Computed values

Compound & Space group & observed & Theory & Remark & Result \\
\hline
L10 CoNi & P4/mmm & CoNi (Fm-3m): ordered moment = 1.8 μB (for Co, neutron diffraction) & mBEEF & - & density of states within about 0.2 eV of the Fermi energy 0.629 states/eV per atom; mean Fermi speed 4.887 10⁵ m/s; spin polarization ratio near the Fermi energy -60.19 %; largest atomic spin magnetic moment 1.918 μB \\
rhombohedral UO2F2 & R-3m & - & HSE06+D3(BJ) & doubtful & effective mass of electrons 7.52 m_e \\